Simulation summary

Q: What does r2SCAN+rVV10 give for anatase TiO2 with 1 In for Ti and 1 Cl for O in 16 formula units (lowest arrangement found, stress-free, space group Pm) (remark: not checked against measurements)?
A: The average Ti bond length is 1.946 Å, the shortest Ti bond length is 1.779 Å, the ECN of Ti is 5.7, the maximum displacement of titanium atoms from their ideal sites is 0.27 Å, the average In bond length is 2.108 Å and the shortest In bond length is 2.047 Å.